Simulation summary

Formula, Case, Method, Remark, Standard Gibbs energy change at 25 °C [kJ/mol]
"aqueous conversion of [Hf(H3SiO4)2(H2O)6]²⁺ (dodecahedral, singlet, ligand bound by 2 O, protonated at O ×6) to [Hf(H3SiO4)2(H2O)5]²⁺ (pentagonal bipyramidal, singlet, ligand bound by 2 O, protonated at O ×6)", "balanced by liquid water; ligand, in any protonation state: silicate", LC-ωPBE-D3(BJ)/SMD//B3LYP-D4 with no outer waters, not checked against measurements, -20.9
"aqueous conversion of [In(C2H3N3)2(OH)(H2O)3]²⁺ (octahedral, singlet, ligand bound by 2 ring N, protonated at ring N ×2) to [In(C2H3N3)2(OH)(H2O)4]²⁺ (pentagonal bipyramidal, singlet, ligand bound by 2 ring N, protonated at ring N ×2)", "balanced by liquid water; ligand, in any protonation state: 1,2,4-triazole", LC-ωPBE-D3(BJ)/SMD//B3LYP-D4 with no outer waters, not checked against measurements, 10.2
"aqueous conversion of [Zr(C4H4O6)(OH)(H2O)4]⁺ (distorted pentagonal bipyramidal, singlet, ligand bound by 1 alcohol O and 1 carboxyl O, protonated at alcohol O and carboxyl O) to [Zr(C4H4O6)(OH)(H2O)5]⁺ (dodecahedral, singlet, ligand bound by 1 alcohol O and 1 carboxyl O, protonated at alcohol O and carboxyl O)", "balanced by liquid water; ligand, in any protonation state: L-tartrate", PBE0-D3(BJ)/SMD//B3LYP-D4 with no outer waters, not checked against measurements, 21.5
"aqueous conversion of [Pb(CH2N5)2(H2O)3] (roughly square pyramidal, singlet, ligand bound by 2 ring N) to [Pb(CH2N5)2(H2O)2] (seesaw, singlet, ligand bound by 2 ring N)", "balanced by liquid water; ligand, in any protonation state: 5-aminotetrazolate", PBE0-D3(BJ)/SMD//B3LYP-D4 with no outer waters, not checked against measurements, -9.9
"aqueous conversion of [WO(C2HO4)(C2O4)2(H2O)]⁻ (pentagonal bipyramidal, singlet, ligand bound by 5 carboxyl O, protonated at carboxyl O) to [WO(C2HO4)(C2O4)2]⁻ (pentagonal bipyramidal, singlet, ligand bound by 6 carboxyl O, protonated at carboxyl O)", "balanced by liquid water; ligand, in any protonation state: oxalate", PBE0-D3(BJ)/SMD//B3LYP-D4 with no outer waters, not checked against measurements, -6.2
"aqueous conversion of [Rh(C3H2O4)(H2O)4]⁺ (octahedral, singlet, ligand bound by 2 carboxyl O) to [Rh(C3H3O4)(OH)(H2O)4]⁺ (octahedral, singlet, ligand bound by 1 carboxyl O, protonated at carboxyl O)", "balanced by liquid water; ligand, in any protonation state: malonate", LC-ωPBE-D3(BJ)/SMD//B3LYP-D4 with no outer waters, not checked against measurements, 29.5
"aqueous conversion of [La(C2O4)(OH)(H2O)5] (distorted dodecahedral, singlet, ligand bound by 2 carboxyl O) to [La(C2O4)(OH)(H2O)3] (trigonal prismatic, singlet, ligand bound by 2 carboxyl O)", "balanced by liquid water; ligand, in any protonation state: oxalate", PBE0-D3(BJ)/SMD//B3LYP-D4 with no outer waters, not checked against measurements, -12.5
"aqueous conversion of [Mn(SO4)(H2O)5]⁺ (octahedral, quintet, ligand bound by 1 sulfuryl O) to [Mn(HSO4)(OH)(H2O)4]⁺ (octahedral, quintet, ligand bound by 1 sulfuryl O, protonated at sulfuryl O)", "balanced by liquid water; ligand, in any protonation state: sulfate", ωB97M-V/SMD//B3LYP-D4 with 12 explicit outer waters and a learned potential's vibrations, not checked against measurements; unsure by about 10 kJ/mol, 44.0